Computed values

Crystal  System  Theory  Remark  ¹⁷O Fermi contact term [MHz]  Smallest-magnitude principal value of the ¹⁷O hyperfine tensor [MHz]  ¹⁷O hyperfine principal value (intermediate in magnitude) [MHz]  Oxygen-17 principal hyperfine parameter A of largest magnitude [MHz]
InGaZnO4 with an amorphous structure  O atom (neighbours Ga at 1.85 Å (which has 4 O), Ga at 1.85 Å (4 O), In at 2.21 Å (5 O); 3.04 Å from the defect) at an O vacancy (charge +1; the missing O was bonded to 1 In and 3 Zn; nearest metals Zn at 1.9 Å, Zn at 2.1 Å, In at 2.1 Å, Zn at 2.5 Å and Ga at 3.3 Å)  LAK on r²SCAN geometries  not checked against measurements; a learned potential made the glass; it may ionize in a larger cell; this form is never the stable one in HSE06  -40.9  -34.3  -34.4  -53.8